Computed values

| formula | case | theory | remark | hole barrier (interface that the polarization points toward) [eV] |
|---|---|---|---|---|
| shorted FeCAP made of (001)-oriented Pca21 ZrO2 and (0001)-oriented, nitrogen-terminated MoN electrodes | 8 cation layers thick, NiAs-type MoN strained to match the film, abrupt interfaces, single domain, polarization referenced to cubic fluorite | LDA on r2SCAN+rVV10 geometries | the same calculation in HSE06 missed its lab check; the electrode is strained by up to 7.6%; an electrode reconstructed | 0.89 |